* (111)-oriented palladium surface, 9.1 Å thick film: PBE near-Fermi-level density of states (DOS, window half-width ≈ 0.2 eV) 2.331 states/eV per atom